Simulation summary

[LDA] RbSrPd4 (F-43m), (110) surface: vacuum work function = 3.25 eV
[r²SCAN+rVV10] ScPdSb (P4/nmm), (001) surface: vacuum work function = 3.38 eV